Computed values

compound; system; theory; remark; result
the gas-phase dissociative ionization e⁻ + GaMe2(SiCl3) → GaMe2⁺ + SiCl3 + 2 e⁻; -; ωB97M-V//ωB97X-D3(BJ); not checked against measurements; thermochemical threshold energy at 0 K 9.03 eV
subsurface interstitial O under the Si-terminated MnP-type RhSi(011) surface; axes b < a < c, 1.3 O atoms/nm², most stable site up to 2.15 Å deep; rev-vdW-DF2; this method missed its lab check on pure metals; "absorption energy (O taken from gaseous H2O minus H2, negative if exothermic) 1.92 eV; energy relative to O on the surface 1.81 eV"
gas-phase dissociative ionization e⁻ + Ti(NH2)3(NMe2) → Ti(NH2)3⁺ + NMe2 + 2 e⁻; -; B2GP-PLYP-D3(BJ)//ωB97X-D3(BJ); not checked against measurements; thermochemical threshold energy at 0 K 9.64 eV
amorphous SiO2 surface with 4.1 OH groups per nm²; "band of the Si-O stretch of OH bonded to Si (mixed with the bend of OH bonded to Si; wag of SiH2 bonded to two O; the lower in wavenumber of 2 such; one mode per cell) at the reacting site after the step O-H* + O-SiH3* → (O)2SiH2* + H2 (earlier: SiH3(NiPr2) binds at O-H and loses NiPr2 as HNiPr2), cell area 1.5 nm²"; r2SCAN+rVV10; "one small patch, and a learned potential made the glass; the product may have lower forms"; "mean length of the stretching bonds 1.609 Å; Cartesian force constant between the bond's two atoms (along the bond) 29.6 eV/Å²; share of the named motion in the band 31 %"
amorphous In-Ga-Zn oxide (In:Ga:Zn = 4:1:1); O atom (bonded to 2 In and 1 Ga at 1.81 to 2.28 Å), defect-free, quenched sample 2; r2SCAN; "such values missed their lab check; a learned potential made the glass"; "quadrupole coupling C_Q of ¹⁷O 4.64 MHz; field-gradient asymmetry η 0.49"
regular In-O bond near the interface of amorphous Al2O3 on bixbyite In2O3(001); 0.6 Å into the bixbyite In2O3 from interface 2, total charge 0, reaction: In-O + H2 → In-H + H-O; RPBE; "one path at one site in one model; not checked against measurements"; forward barrier 1.42 eV
reaction Co(acac)2(g) + 2 SiH3N(CH3)2(g) → CoSi2(s) + 2 CH3NCH2(g) + 3 C2H2(g) + 4 CO(g) + 8 H2(g); acac: acetylacetonate; optB88-vdW//rev-vdW-DF2; this method missed its lab check, putting depositions too far uphill; "electronic reaction energy 14.33 eV; reaction free energy with each gas at 1 bar (200 °C) 3.16 eV; reaction free energy with each gas at 1 bar (300 °C) 1.22 eV; reaction free energy with each gas at 1 bar (400 °C) -0.73 eV"
isolated H⁰–I⁰ atom pair; pair energy minus the sum of the isolated-atom energies, lowest state found; scalar-relativistic MP2; not checked against measurements; "interaction energy (1.2 Å apart) -0.238 eV; interaction energy (1.3 Å apart) -1.956 eV"
CH3C(O)CHC(CH2)O(ads) → CH3CCHC(CH2)O(ads) + O(ads) on Si-terminated NiSi2(111); -; r2SCAN+rVV10//rev-vdW-DF2; not checked against measurements; reaction energy (each species adsorbed separately) -0.12 eV
amorphous organosilica (SiCOH) with a quarter of its siloxane linkages replaced by Si-CH2-Si (represented by Si32C16O48H32); one N2 molecule, site: bottleneck of one cell, ring atoms: 12 Si, 3 C, 9 O, center to nearest atom of undisturbed glass: 1.72 Å, closest contact: N–H 2.23 Å; r2SCAN on r2SCAN+rVV10 geometries; "not checked against measurements; the glass is a bond-switching model"; "barrier to permeation (highest point of the easiest path through the glass, relative to the free gas) 0.44 eV; barrier to diffusion (highest point of the easiest path through the glass, relative to the lowest site) 0.52 eV"
c-Si; defect pair of interstitial oxygen and sulfur on a lattice site (O_i–S_Si), charge +1, spin 1/2, about C1 symmetry, nucleus: Si with 3 Si at 2.31 to 2.32 Å, with the most spin; PBEsol on HSE06 geometries; -; net spin on the atom (in its Voronoi cell) 0.313 electrons
H* on Rh(111) with 6.0 pre-adsorbed CH3C* per nm²; surface cell area 1.01 nm²; rev-vdW-DF2; -; "net Bader charge on the adsorbate -0.17 e; work function change on adsorption 0.00 eV; highest harmonic wavenumber of the adsorbate 1108 cm-1"